DFT results

The reaction Ru(chd)(CO)3 → Ru(chd)(CO)2* + CO* (Ru(chd)(CO)3 = tricarbonyl(1,3-cyclohexadiene)ruthenium) at a full inhibitor layer of acetylacetone (enol) (bound by Hacac → C5H7O2* + ½ H2; 2.5 per nm²) on bare ruthenium(0001) (A = 1.57 nm² per cell) was studied in r²SCAN+rVV10 (remark: not checked against measurements; the inhibitors move aside, over an unknown barrier), where its adsorbed-product state energy with respect to the isolated reactants equals -1.68 eV.

Within optB88-vdW//rev-vdW-DF2, the reaction MoF5* + AlH2* → MoF4* + AlH2F* on Mo(110) (remark: this method puts whole depositions too far uphill) is found to have a Δ_rE for separately adsorbed species of -1.42 eV.

Within RPBE//rev-vdW-DF2, the bond scission of adsorbed IrO(CH2CHCH2) that gives Ir(CH2CHCH2)* and O* on iridium (211) (remark: this method puts whole depositions too far uphill) is found to have a Δ_rE for separately adsorbed species of -0.89 eV.

the bond scission of adsorbed CCHCHCHCCH2CH2CO that gives CCHCHCHCCHCH2CO* and H* on rhodium (211) was studied in RPBE//rev-vdW-DF2 (remark: not checked against measurements), where its Δ_rE for separately adsorbed species equals 0.00 eV.

Within HSE06-D3(BJ)//r²SCAN+rVV10, the reaction F* + HfCl4 → Cl* + HfFCl3 on SiO2 (amorphous, 4.1 surface F per nm²) (A = 1.45 nm² per cell) (remark: not checked against measurements; one patch of a glass that a learned potential made; the slab has a lower form) is found to have an adsorbed-product state energy with respect to the isolated reactants of -0.18 eV, a ΔE, separated reactants → separated products of 0.31 eV and a product desorption energy of 0.49 eV.

The reaction Ge-H* + Hf(NMe2)4 → Ge-Hf(NMe2)3* + HNMe2 (Hf(NMe2)4 = tetrakis(dimethylamido)hafnium) on H-covered Si0.5Ge0.5(100)-(2×1) in which both atoms of every dimer carry one H each (A = 1.22 nm² per cell) was studied in rev-vdW-DF2//r²SCAN+rVV10 (remark: not checked against measurements; one random arrangement of the alloy), where its adsorbed-product state energy with respect to the isolated reactants equals -0.98 eV, its ΔE, separated reactants → separated products equals -0.34 eV, its overall reaction energy, separated reactants to separated products (annealed surface) equals -0.45 eV and its product desorption energy equals 0.64 eV.

Within optB88-vdW//rev-vdW-DF2, the reaction MoOCl4* + H* → MoOCl3* + HCl* on Si-terminated Mo3Si(110) (remark: this method puts whole depositions too far uphill) is found to have a Δ_rE for separately adsorbed species of 0.44 eV.

Within RPBE//r²SCAN+rVV10, the reaction I* + H* → HI(g) (recombinative desorption) at two neighbouring top atoms (Si-I and Si-H) on otherwise hydrogen-covered silicon (111) surface (A = 1.15 nm² per surface cell) (remark: not checked against measurements) is found to have a reaction energy to the separated products of 2.79 eV.